Calculated properties

low-density amorphous structure of InGaZnO4 at 4.75 grams per cubic centimetre, 24 In atoms, defect-free, quenched sample 6
functional: r²SCAN with semicore states
remark: such values missed their lab check, which had only other elements; a learned potential made the glass
all-site mean magnitude of C_Q (e²qQ/h) for ¹¹⁵In: 240 MHz
site-averaged magnitude of the ¹¹⁵In NMR quadrupolar coupling C_Q (3 sites with 4 O in the first coordination shell): 230 MHz
site-averaged magnitude of the ¹¹⁵In NMR quadrupolar coupling C_Q (16 sites with 5 O in the first coordination shell): 237 MHz
site-averaged magnitude of the ¹¹⁵In NMR quadrupolar coupling C_Q (5 sites with 6 O in the first coordination shell): 255 MHz